DFT results

Crystal; System; Theory; Remark; Result
amorphous indium gallium zinc oxide with an atomic ratio of In:Ga:Zn = 1:1:2; "In atom (bonded to 4 O and 1 H; to 5 O without the defect; 1.77 Å from the defect) at an O vacancy holding two H (charge 0; as two H on metals; the missing O was bonded to 2 In and 2 Zn; nearest metals Zn at 1.8 Å, In at 2.2 Å, In at 2.4 Å, Zn at 3.0 Å and Ga at 3.4 Å)"; r2SCAN; "not checked against measurements; a learned potential made the glass; with the core hole its sign may differ"; "initial-state In 1s core-level binding energy shift relative to the In average in the defect-free film 0.43 eV; defect-induced initial-state shift in the In 1s binding energy of the same atom 0.10 eV"
aqueous species Sn(C5H7O2)(H2O)2⁺; "distorted seesaw, singlet, ligand bound by 2 carbonyl O; ligand, in any protonation state: acetylacetonate"; ωB97M-V/SMD//B3LYP-D4 with no outer waters; -; "highest occupied molecular orbital (HOMO) energy -9.267 eV; E(LUMO) (may correspond to a diffuse state) 0.322 eV; ΔE_solv (continuum model) -256.3 kJ/mol; dipole moment about the center of mass 3.83 D"